DFT results

an adlayer of AlCl on Al-terminated NiAl(100), 1.0 nm² cell / optB88-vdW//rev-vdW-DF2 (remark: not checked against measurements) / E_ads per adsorbate at 1.0 nm⁻² (average, negative = bound): -2.63 eV / E_ads per adsorbate at 3.0 nm⁻² (average, negative = bound): -2.44 eV / E_ads per adsorbate at 4.0 nm⁻² (average, negative = bound): -2.39 eV / E_ads per adsorbate at 5.0 nm⁻² (average, negative = bound): -2.32 eV / E_ads per adsorbate at 6.0 nm⁻² (average, negative = bound): -2.25 eV / E_ads per adsorbate at 7.0 nm⁻² (average, negative = bound): -2.20 eV